| compound | system | method | remark | log10 of the rate of crossing the barrier in s⁻¹ (from the gas at 1 Torr, per free site, 400 °C) | log10 of the rate constant of crossing the barrier in s⁻¹ (from the adsorbed state, 100 °C) | log10 of the rate constant of crossing the barrier in s⁻¹ (from the adsorbed state, 200 °C) | log10 of the rate constant of crossing the barrier in s⁻¹ (from the adsorbed state, 300 °C) | log10 of the rate constant of crossing the barrier in s⁻¹ (from the adsorbed state, 400 °C) |
|---|---|---|---|---|---|---|---|---|
| OH-terminated α-cristobalite SiO₂(101), 4.9 single SiOH/nm² | reaction O-Fe(C5H5)* + HCOOH → O-Fe(O2CH)* + CpH (co-reactant's ligand exchange; following O-H* + FeCp2 → O-Fe(C5H5)* + CpH; the grafted Fe is bonded to one O and one OH of the surface), surface supercell of 1.63 nm² | transition-state theory on rev-vdW-DF2//r2SCAN+rVV10 | r2SCAN+rVV10 missed its lab check on barriers; the products lie above the transition state | 4.6 | 10.7 | 11.1 | 11.4 | 11.7 |